When ordered Al0.5In0.5N in P-4m2 (on the lattice of ScInN2) is calculated with PET-OMat-S+D3(BJ) (machine-learned potential), the lowest q = 0 optical phonon frequency ν_opt (minus sign if imaginary) is 194.4 cm-1.

We ran DFT-PBEsol on TiSiC2 in P3m1 (-0.75% biaxial strain in the (0001) plane) and found that its lowest q = 0 optical phonon frequency ν_opt (minus sign if imaginary) is 194.9 cm-1.

We ran PET-MAD-S 1.6 (machine-learned potential) on ordered In0.5Ga0.5Se0.5Te0.5 in P3m1 and found that its lowest q = 0 optical phonon frequency ν_opt (minus sign if imaginary) is 53.16 cm-1.

When BiSbO4 in Cmmm is calculated with DFT-PBEsol, the lowest q = 0 optical phonon frequency ν_opt (minus sign if imaginary) is 63.55 cm-1.

When beta-Pd3Mg is calculated with MACE-MPA-0 (machine-learned potential), the lowest q = 0 optical phonon frequency ν_opt (minus sign if imaginary) is 113.8 cm-1.

We ran PET-OMAD-S (machine-learned potential) on CoNiAl2 in P4/mmm and found that its lowest q = 0 optical phonon frequency ν_opt (minus sign if imaginary) is 180.9 cm-1.

We ran PBE+D3(BJ) on WMoS4 in P-6m2 (at 1.5 GPa) and found that its lowest q = 0 optical phonon frequency ν_opt (minus sign if imaginary) is 38.02 cm-1, its direction-averaged optical dielectric constant is 12.57 and its static refractive index n(0) averaged over directions is 3.546.

When tetragonal InLiO2 (+3% biaxial strain in the (001) plane) is calculated with DFT-PBEsol, the lowest q = 0 optical phonon frequency ν_opt (minus sign if imaginary) is 135.4 cm-1, the direction-averaged optical dielectric constant is 4.554, the static refractive index n(0) averaged over directions is 2.134 and the extraordinary minus ordinary refractive index is -0.040.

We ran DFT-r2SCAN on K2TaSbO6 in Fm-3m and found that its lowest q = 0 optical phonon frequency ν_opt (minus sign if imaginary) is 155.6 cm-1, its direction-averaged optical dielectric constant is 4.183, its static refractive index n(0) averaged over directions is 2.045 and its extraordinary minus ordinary refractive index is 0.000.

We ran MACE-MPA-0 (machine-learned potential) on InCo4Fe2Sb in R-3m and found that its lowest q = 0 optical phonon frequency ν_opt (minus sign if imaginary) is 80.03 cm-1.

When SnBaN3 in Pm-3m (at 3 GPa) is calculated with DFT-PBE, the lowest q = 0 optical phonon frequency ν_opt (minus sign if imaginary) is 119.7 cm-1.

We ran DFT-PBEsol on B6Sb in R-3m and found that its lowest q = 0 optical phonon frequency ν_opt (minus sign if imaginary) is 157.6 cm-1, its direction-averaged optical dielectric constant is 8.554, its static refractive index n(0) averaged over directions is 2.925 and its extraordinary minus ordinary refractive index is 0.102.

We ran SevenNet-l3i5 (machine-learned potential) on MoHfC in P3m1 and found that its lowest q = 0 optical phonon frequency ν_opt (minus sign if imaginary) is 140.9 cm-1.

When Cd2CaAs2 in P-3m1 (+1.5% biaxial strain in the (0001) plane) is calculated with DFT-PBE, the lowest q = 0 optical phonon frequency ν_opt (minus sign if imaginary) is 60.81 cm-1.

We ran DFT-PBE on Cd2PbSSe2 in P-3m1 (+3.6% biaxial strain in the (0001) plane) and found that its lowest q = 0 optical phonon frequency ν_opt (minus sign if imaginary) is -65.93 cm-1.

When SnHfSrPbO6 in Pmmm (at 12 GPa) is calculated with DFT-PBE, the lowest q = 0 optical phonon frequency ν_opt (minus sign if imaginary) is -170.8 cm-1.

When Hg5S3Se2 in Cm is calculated with PET-OMat-S (machine-learned potential), the lowest q = 0 optical phonon frequency ν_opt (minus sign if imaginary) is 23.37 cm-1.

When ordered AlAs0.25P0.75 in P-43m is calculated with DFT-r2SCAN, the lowest q = 0 optical phonon frequency ν_opt (minus sign if imaginary) is 126.8 cm-1.

When ZnGeN2 in R-3m is calculated with PET-OMAD-S (machine-learned potential), the lowest q = 0 optical phonon frequency ν_opt (minus sign if imaginary) is 102.6 cm-1.

We ran DFT-PBEsol on ordered Si0.5Ge0.5 in P3m1 (+1.6% biaxial strain in the (0001) plane, other dimensions held) and found that its lowest q = 0 optical phonon frequency ν_opt (minus sign if imaginary) is 54.06 cm-1.

We ran SevenNet-l3i5 (machine-learned potential) on Hf2NbSr3O9 in P4/mmm and found that its lowest q = 0 optical phonon frequency ν_opt (minus sign if imaginary) is 19.13 cm-1.

When InAg4 in Ccce is calculated with MACE-MPA-0 (machine-learned potential), the lowest q = 0 optical phonon frequency ν_opt (minus sign if imaginary) is -38.01 cm-1.

We ran DFT (LDA) on Co2Mn in P-3m1 and found that its lowest q = 0 optical phonon frequency ν_opt (minus sign if imaginary) is 133.7 cm-1.

When tetragonal GeO2 (+2.25% biaxial strain in the (001) plane, other dimensions held) is calculated with DFT-PBE, the lowest q = 0 optical phonon frequency ν_opt (minus sign if imaginary) is 164.6 cm-1.